Simulation summary

According to DFT (PBEsol), rocksalt potassium chloride (space group Fm-3m, no. 225) has a calculated Eg of 5.1 eV. Experiment gives it a band gap of 8.4 eV (rocksalt).
According to DFT (PBEsol), the (10-11) surface of Ir4Cd (space group R-3m) (9.5 Å film) has a calculated Eg of 0.0 eV.
At the DFT (LDA) level, Al2GaYO6 (space group R32, no. 155) shows a calculated Eg of 2.6 eV.
According to r2SCAN+D3(BJ), Ga2TeS (space group R3m) has a calculated Eg of 1.0 eV.
According to HSEsol, a sheet of BiSbS3 has a calculated Eg of 1.2 eV.
According to HSE06@PBE, ordered Hf0.5Zr0.5O2 (space group I4_1/a, no. 88) has a calculated Eg of 6.2 eV.
At the DFT (PBEsol) level, the (001) surface of W (space group Pm-3n) (3.1 Å film) shows a calculated Eg of 0.0 eV. As measured, bulk W (β, Pm-3n) has a band gap of 0 eV (a metal, no gap).
At the hybrid DFT (HSE06) level, Fe7CoN2 (space group P4/mmm, no. 123) shows a calculated Eg of 0.0 eV.
At the PBE+D3(BJ) level, RbMgCl3 (space group P63/mmc) shows a calculated Eg of 5.0 eV.
At the HSE06@PBE level, a sheet of HgPSe3 (space group C2/c) (2 layers) shows a calculated Eg of 2.0 eV.
According to HSE06@PBE, a nanosheet of Cd2AsPSe6 (space group R3, no. 146) (1 monolayer) has a calculated Eg of 1.9 eV.
According to DFT (LDA), a sheet of ZrSSe (space group P3m1) (1 layer) has a calculated Eg of 0.5 eV. When ZrSSe (P-3m1) is measured, the band gap is 1.46 eV (single crystal, n-type, approximate).